Simulation summary

## Ta2Nb3P5 in Immm, No. 71
r2SCAN results
volume: 16.4 Å³/atom